First-principles data

Q: What does HSE06 give for Ni$_{5}$Ir [Amm2]?
A: The density of states within about 0.2 eV of the Fermi level is 0.325 states/eV per atom, the spin polarisation near the Fermi level is -10.74 % and the largest spin moment on one atom is 1.178 μB.

Q: What does r2SCAN give for the (010) surface of SrCuMnTe3 [P21/m] (4.1 Å film)?
A: The surface energy is 0.26 J/m².

Q: What does PBEsol give for AuMgCa$_{2}$ [P4/mmm]?
A: The lowest optical phonon at the zone centre (negative if imaginary) is 96.16 cm⁻¹.

Task: estimate the PET-OMAD-S (machine-learned potential) result for the Al$_\text{Ti}$ defect (6-fold site) in Ti$_{3}$C$_{2}$Si MAX phase (1 in 24).
Answer: substitution energy 2.83 eV

Task: estimate the HSE06 result for RhLiCs$_{2}$Cl$_{6}$ [P$\bar{3}$m1].
Answer: calculated widest gap near the Fermi level 3.571 eV and calculated gap between filled and empty levels 3.571 eV

Q: What does PBEsol give for the (10$\bar{1}$0) surface plane of Zn$_{3}$Cu$_{2}$Au$_{3}$ [P$\bar{6}$2m] (12.1 Å film)?
A: The density of states within about 0.2 eV of the Fermi level is 0.318 states/eV per atom.

Q: What does PBEsol give for the (10$\bar{1}$0) surface plane of Mo$_{2}$Nb [P$\bar{3}$m1] (7.8 Å film)?
A: The surface energy is 3.22 J/m².

Q: What does HSE06 give for CuBa$_{2}$O$_{2}$F$_{2}$ [I4/mmm]?
A: The density of states within about 0.4 eV of the Fermi level is 0.091 states/eV per atom.